Simulation summary

Sn2PtS4Se2, 2D sheet by HSE12 => calculated widest gap near the Fermi level 2.355 eV, calculated gap between filled and empty levels 2.355 eV
(010)-oriented Ge2Si2C surface (Cm), 3.6 Å film by DFT-LDA => electron affinity 4.36 eV
(101)-oriented CaTaIr surface (P4/nmm), 3.7 Å film by GGA-PBEsol => density of states within about 0.2 eV of the Fermi level 1.361 states/eV per atom
chalcopyrite MgGeP2 by HSE => lattice constant a 5.762 Å, lattice constant c 10.62 Å
TaTiSi3C5 (Cm) by r2SCAN+rVV10 (remark: doubtful: it includes the strain energy of another functional's geometry) => energy of formation -0.15 eV per atom
W3Si5Ge (C2) by GGA-PBEsol => shear modulus (Hill average) 147.9 GPa, Young's modulus (Hill average) 364.6 GPa, highest zone-centre vibration of the computed cell 415.3 cm⁻¹, energy of mixing from WSi2 and WGe2 in the P6222 structure 15.12 meV/atom, Poisson's ratio (Hill average) 0.233, longitudinal speed of sound in a polycrystal 6.402 km/s
(110)-oriented BaAg2SiSe2Te2 surface (Fmm2), 7.3 Å film by HISS => ionization potential 6.09 eV
(110)-oriented Ca3Pd4Bi2 surface (C2/m), 8.4 Å film by r2SCAN+SOC => work function 3.51 eV
CdTe (Pbca), (010) surface, 13.8 Å film by WC => ionization potential 5.32 eV [observed: CdTe (F-43m): ionisation energy = 5.78 eV]
CaY2In9 (P4/mmm), neutral In vacancy (site 2 of 4), 24-atom cell, from the pure elements by HSE (remark: doubtful: it includes the strain energy of another functional's geometry) => defect formation energy 1.16 eV
Sc2AsS (R-3m), (11-20) surface, 13.1 Å film by r²SCAN => mean distance to the nearest neighbour 2.602 Å, distance between the film's outermost nuclei 11.78 Å, shortest distance between two atoms 2.499 Å
Bi2STeI2, 2D sheet by r²SCAN (remark: doubtful) => electron affinity 4.66 eV
Fe2Mo (P63/mmc) by HSEsol => calculated band gap 0.00 eV
(11-20)-oriented MgHf2C surface (R3m), 9.8 Å film by HSE => work function 3.30 eV
TiNb2Mo5 (I4/mmm), Cr replacing Mo (next to 2 Mo, 4 Nb and 2 Ti), 20% Cr by HSE => density of states within about 0.4 eV of the Fermi level 0.728 states/eV per atom
TiMo3W2PtAl (Pm) by r²SCAN => mean distance from Mo to its 14 nearest neighbours 2.896 Å, mean distance from W to its 14 nearest neighbours 2.892 Å